SrFe2AsP (I4mm) | DFT (r2SCAN) | density: 5.37 g/cm³ | energy above competing phases: 5 meV/atom | cohesive energy: 4.19 eV/atom | states at Fermi level: 0.10 per eV per atom
La6Ir2Cu (No. 162) | DFT (PBEsol) | density: 7.26 g/cm³ | energy above competing phases: 128 meV/atom | states at Fermi level: 1.17 per eV per atom
alpha-LiAlO2 (R-3m) | HSE06+D3 | computed band gap: 8.9 eV
Ti2NbMo2 (No. 166) | DFT (r2SCAN) (remark: the magnetic order is undecided) | magnetic moment: 0.1 μB per atom
BeGeAsP (Cc), (021) surface | DFT (r2SCAN) (remark: may be polar) | surface energy: 1.1 J/m²
Pb8ZrTi7O32 (Fmm2) | hybrid DFT (HSE06) | formation energy: -1.9 eV per atom
Mg3ZnS4 (No. 31), neutral S vacancy, in the sulfur-rich limit | DFT (r2SCAN) | formation energy: 4.4 eV
Er2CuGa (No. 123), (110) face | DFT (r2SCAN) | work function: 3.6 eV